According to Boltzmann equation in r²SCAN+rVV10, with Cu's mass set to 6.9, chalcopyrite CuAlS2 in I-42d (temperature: 300, mass of: Cu, mass: 6.9) has a Tr(κph)/3 at T = 300 K from the phonon Boltzmann equation at the r2SCAN level, with one atomic species assigned a different mass of 47.08 W m-1 K-1, a phonon thermal conductivity κph in the highest-κ direction at 300 K, from the Boltzmann equation with r2SCAN and a modified mass for one element of 50.06 W m-1 K-1, a κ_lat along the lowest-conductivity axis (T = 300 K, BTE, r²SCAN, mass of one atomic species changed) of 45.58 W m-1 K-1, a ratio of maximum to minimum directional lattice thermal conductivity at 300 K from the Boltzmann transport equation with r2SCAN and an altered atomic mass for one element of 1.10, a r2SCAN BTE isotope-pure κph at T = 300 K, averaged over directions, with one element assigned a different mass of 47.62 W m-1 K-1 and a mean phonon Γ/ω at 300 K (r2SCAN BTE, atomic mass of one species altered) of 1.19 %.